Calculated properties

GeTe (R3m) (polar rhombohedral structure, in biaxial tension in (11-20), equal strains in the plane, free along its normal) was studied in PBEsol, where its in-plane Cauchy stress (σ1 + σ2)/2 under 0.8% biaxial strain equals 0.75 GPa, its in-plane Cauchy stress (σ1 + σ2)/2 under 2% biaxial strain equals 1.71 GPa, its in-plane Cauchy stress (σ1 + σ2)/2 under 4% biaxial strain equals 2.93 GPa and its in-plane Cauchy stress (σ1 + σ2)/2 under 6% biaxial strain equals 3.83 GPa.

Within RPBE, NbN (Fm-3m) ((100) biaxial tension, equal in-plane strains, zero out-of-plane normal stress) (remark: in r2SCAN the structure is unstable, or nearly so, even before it's strained) is found to have an in-plane Cauchy stress (σ1 + σ2)/2 under 0.8% biaxial strain of 5.30 GPa, an in-plane Cauchy stress (σ1 + σ2)/2 under 2% biaxial strain of 12.0 GPa, an in-plane Cauchy stress (σ1 + σ2)/2 under 4% biaxial strain of 20.8 GPa, an in-plane Cauchy stress (σ1 + σ2)/2 under 6% biaxial strain of 27.0 GPa, an in-plane Cauchy stress (σ1 + σ2)/2 under 8% biaxial strain of 30.9 GPa and an in-plane Cauchy stress (σ1 + σ2)/2 under 10% biaxial strain of 33.1 GPa.

NbAl3 (I4/mmm) (D0₂₂ structure, equibiaxial tension in (110), normal direction relaxed) was studied in RPBE, where its in-plane Cauchy stress (σ1 + σ2)/2 under 0.8% biaxial strain equals 2.39 GPa, its in-plane Cauchy stress (σ1 + σ2)/2 under 2% biaxial strain equals 5.66 GPa, its in-plane Cauchy stress (σ1 + σ2)/2 under 4% biaxial strain equals 10.2 GPa, its in-plane Cauchy stress (σ1 + σ2)/2 under 6% biaxial strain equals 13.9 GPa, its in-plane Cauchy stress (σ1 + σ2)/2 under 8% biaxial strain equals 16.6 GPa and its in-plane Cauchy stress (σ1 + σ2)/2 under 10% biaxial strain equals 18.8 GPa.

Within RPBE, RuSi (Pm-3m) ((100) biaxial tension, equal in-plane strains, zero out-of-plane normal stress) (remark: past the first instability in r2SCAN) is found to have an in-plane Cauchy stress (σ1 + σ2)/2 under 8% biaxial strain of 30.4 GPa, an in-plane Cauchy stress (σ1 + σ2)/2 under 10% biaxial strain of 34.3 GPa, an in-plane Cauchy stress (σ1 + σ2)/2 under 12% biaxial strain of 36.5 GPa, an in-plane Cauchy stress (σ1 + σ2)/2 under 14% biaxial strain of 36.9 GPa and an in-plane Cauchy stress (σ1 + σ2)/2 under 16% biaxial strain of 35.7 GPa.